First-principles data

When BiCa2LaO6 in #148 is calculated with HISS (remark: doubtful), the me* is 0.81 m₀.

We ran TASK on InSi2HS in P3m1 and found that its me* is 0.34 m₀.

When O6PbTa2 in #123 is calculated with r2SCAN (remark: doubtful), the me* is 0.47 m₀.

We ran r2SCAN on STe4Zn5 in #44 and found that its me* is 0.14 m₀.

We ran PBEsol on Cd3SnTe4 in I-42m and found that its me* is 0.24 m₀.

When CsNaLiTaS4 in I-4 is calculated with LDA, the me* is 1.20 m₀.

When Al6AsP2Sb3 in #156 is calculated with PBEsol (remark: doubtful: the gap is so narrow that the bands may be inverted), the me* is 0.23 m₀.

When B3P2N in P3m1 is calculated with PBEsol, the me* is 0.47 m₀.

When AgAlF6InTl in #216 is calculated with rMS-RPBEl, the me* is 0.61 m₀.

When BaSe3Sr5Te3 in #8 is calculated with r²SCAN+rVV10 (remark: doubtful), the me* is 0.37 m₀.

We ran r2SCAN on As2Ga4PSb in #82 and found that its me* is 0.07 m₀.

When Mg5S4Se in C2/m is calculated with mTASK (remark: doubtful), the me* is 0.37 m₀.

We ran PBEsol on AsMgPSi in #9 and found that its me* is 0.35 m₀.

When CsBiS2 in R-3m is calculated with TASK, the me* is 0.31 m₀.

When BeMg3O4 in #121 is calculated with MS-PBEl, the me* is 0.37 m₀.

When KLiO4S in #82 is calculated with TM, the me* is 0.63 m₀.

We ran PBEsol on LiTiPdAl in F-43m and found that its me* is 2.18 m₀.

When AuCs5O2Te in #123 is calculated with PBEsol+U (remark: doubtful), the me* is 0.56 m₀.

We ran vdW-DF-cx on Li2GeSeTe in P21/m and found that its me* is 0.25 m₀.

We ran rMGGAC on AsIn4P2Sb in #121 and found that its me* is 0.11 m₀.

We ran LDA on Hg2Pb3Se5 in #160 (remark: doubtful: the gap is so narrow that the bands may be inverted) and found that its me* is 0.13 m₀.

We ran HLE17 on Mg4PbSeTe4 in #139 and found that its me* is 0.31 m₀.

We ran LDA on RbBrCl2 in R-3m and found that its me* is 0.80 m₀.

When Zn2OSe in I-42d is calculated with r2SCAN, the me* is 0.13 m₀.